ordered AlSb0.5As0.5 (space group P-4m2), superlattice with 3/3 periodicity / DFT-PBE / CBM effective mass 0.17 m_0
Mg4SSe2Te (space group I-42m) / DFT-PBE / CBM effective mass 0.20 m_0
Al4P2AsSb (space group I-4) / DFT-PBEsol (remark: doubtful) / CBM effective mass 0.25 m_0
InBr (space group Cmcm) / DFT (r2SCAN) / CBM effective mass 0.24 m_0
YTlOSe (space group Pmm2) / DFT-PBE / CBM effective mass 0.45 m_0
K4BrClI2 (space group P21/m), 2 + 2 superlattice / DFT (LDA) / CBM effective mass 0.34 m_0
Mo2W2S4Se3Te (space group Pm), superlattice with 1/1 periodicity / r2SCAN+D3(BJ) (remark: doubtful) / CBM effective mass 0.53 m_0
LaYBr6 (space group P-6) / DFT-PBE / CBM effective mass 1.91 m_0
Pb2Sn2S2TeSe (space group Pc), 2 + 2 superlattice / optB88-vdW (remark: doubtful) / CBM effective mass 0.18 m_0
MgZnSi2S6 (space group P1), superlattice with 2/2 periodicity / DFT-PBEsol (remark: doubtful) / CBM effective mass 0.53 m_0
NaLiBi2Te4 (space group I-4m2), superlattice with 1/1 periodicity / AM05 (remark: doubtful: the gap is so narrow that the bands may be inverted) / CBM effective mass 0.05 m_0
SnMgSi2N4 (space group Cm) / DFT (r2SCAN) / CBM effective mass 0.57 m_0
CdZnSeTe (space group Pmm2) / DFT-PBEsol / CBM effective mass 0.07 m_0
SrPbBiTaO6 (space group Amm2), superlattice with 2/2 periodicity / DFT-PBEsol / CBM effective mass 0.61 m_0
wurtzite AlAs (space group P63mc) / PW91 (remark: doubtful) / CBM effective mass 0.30 m_0 [observed: AlAs (zincblende, F-43m): electron mass = 0.35 m_e (X minimum)]
rock-salt SrSe / AM05 / CBM effective mass 0.38 m_0
In2AlGaP4 (space group P-4m2), superlattice with 2/2 periodicity / DFT-PBEsol / CBM effective mass 0.12 m_0
Ge4SSeTe2 (space group Pm) / rev-vdW-DF2 / CBM effective mass 0.29 m_0
GaPO4 (space group C222_1) / DFT (LDA) / CBM effective mass 0.51 m_0
PtAs2 (space group C2/c) / DFT-PBEsol (remark: doubtful: the k-points may have missed a band edge, or a crossing of bands) / CBM effective mass 0.29 m_0
CdMgZn2Se2S2 (space group P3m1), superlattice with 4/4 periodicity / PBE+D3(BJ) / CBM effective mass 0.15 m_0
ordered GeS0.5Te0.5 (space group Cm) / DFT (LDA) / CBM effective mass 0.18 m_0
HfSn3Se4S4 (space group R-3m), 2 + 2 superlattice / DFT (r2SCAN) / CBM effective mass 0.39 m_0
Sc2GaN3 (space group Immm) / WC / CBM effective mass 0.37 m_0
Cd2MgZnSeTe3 (space group Pm), superlattice with 1/1 periodicity / DFT-PBE / CBM effective mass 0.09 m_0
ZrSSe (space group I2_12_12_1) / DFT (LDA) / CBM effective mass 0.97 m_0
ordered AlP0.5As0.5 (space group P-4m2) / GLLB-SC / CBM effective mass 0.31 m_0
2H-CuScO2 / DFT-PBEsol / CBM effective mass 1.02 m_0
4H-ZnSe (space group P6_3mc) / GLLB-SC / CBM effective mass 0.12 m_0 [observed: ZnSe (F-43m): electron mass = 0.16 m_e (298 K, density-of-states)]
cubic SrZrO3 (space group Pm-3m) / DFT-PBEsol / CBM effective mass 0.49 m_0
MgCdSi2As2P2 (space group C2), superlattice with 1/1 periodicity / DFT (LDA) / CBM effective mass 0.45 m_0
NaSbSe2 (space group Pmmn) / DFT (r2SCAN) (remark: doubtful: the gap is so narrow that the bands may be inverted) / CBM effective mass 0.06 m_0